We ran r²SCAN+SOC on conduction-band electrons in FeSi-type RuSi (P2₁3, #198) (remark: The undoped crystal's own electrons and holes change the coefficient by 10 μV/K or more up to 10¹⁹ per cm³ at 300 K, up to 10²¹ at 600 K and up to 10²¹ at 900 K, and the second set's often at heavier doping and lower temperature too. Those values hang on the gap, and on giving electrons and holes the same relaxation time. HSE06 gives these bands a gap of 0.64 eV) and found that its absolute Seebeck coefficient S(T = 300 K) at doping level N = 1e+18 cm⁻³ is -148 uV/K, its absolute Seebeck coefficient S(T = 300 K) at doping level N = 1e+19 cm⁻³ is -351 uV/K, its absolute Seebeck coefficient S(T = 300 K) at doping level N = 1e+20 cm⁻³ is -382 uV/K and its absolute Seebeck coefficient S(T = 300 K) at doping level N = 1e+21 cm⁻³ is -192 uV/K. We ran r2SCAN on BaSi₆N₈ (Imm2, #44) and found that its one-dimensional r.m.s. amplitude of vibration of barium atoms at 0 K is 0.038 Å, its one-dimensional r.m.s. amplitude of vibration of silicon atoms at 0 K is 0.039 Å and its one-dimensional r.m.s. amplitude of vibration of nitrogen atoms at 0 K is 0.051 Å.